Formula & Symmetry & Theory & Result & experimental value \\
\hline
B2 AgMg & - & PBE & length of lattice vector a 3.335 Å & a = 3.305 Å (CsCl type (B2)) \\
tetragonal Nb$_{5}$Ge$_{3}$ (niobium germanide) & I4/mcm, No. 140 & r2SCAN & length of lattice vector a 10.188 Å; c-axis length 5.138 Å & a = 10.148, c = 5.152 Å (α, Mo5Si3 type) \\
C14 Al$_{2}$Zr & P6$_{3}$/mmc, No. 194 & PBE & length of lattice vector a 5.294 Å; c-axis length 8.768 Å & a = 5.282, c = 8.748 Å (Zn2Mg type) \\
C15 LaRh$_{2}$ & Fd$\bar{3}$m, No. 227 & SCAN & length of lattice vector a 7.622 Å & a = 7.646 Å (C15, X-ray diffraction) \\